Computed values

Compound  Space group  System  Theory  Remark  Result
cesium ytterbium selenide CsYbSe₂  P6₃/mmc  -  HSE06 hybrid DFT  doubtful: two programs disagree under PBEsol; 4f levels left out  calculated band gap E_g 2.7 eV
strontium iron copper oxide Sr₂FeCuO₄  C2/m  P = 1.5 GPa  r2SCAN+rVV10  -  calculated direct gap E_g,dir 1.304 eV